Calculated properties

a mean-field microkinetic model on rev-vdW-DF2 (worse than guessing on published processes) predicts that thermal ALD of NiSi2 on Si-terminated NiSi2(111) from Ni(CH2CHCH2)Cp, then SiH4 (doses: 10 Pa for 2 s then 100 Pa for 10 s, with 5 s purges) (remark: this model missed its lab check; growth from the precursor alone may be false; the model has no sink for the precursor's carbon, so any that stays limits growth; self-limited growth, off the film's composition, with solid C favoured) has a net areal density of Ni atoms added per cycle at 300 °C of 3.6 atoms/nm² and a net areal density of Si atoms added per cycle at 300 °C of 1.8 atoms/nm².